Calculated properties

At the r2SCAN molecular dynamics level, the recoil ejection of CuS from the surface of clean Cu(111) + 1.5 S/nm² (kick along the outward normal to the group CuS as a whole with ligands that it shared with its neighbours, which has 9 Cu-Cu and 2 S-Cu bonds to the surface and whose Cu lies 1.60 Å below the highest atom, 0.66 nm² cell at 0 K, one trajectory after a recoil of 9.019 eV) shows a maximum substrate atom displacement at the moment of CuS escape of 0.22 Å.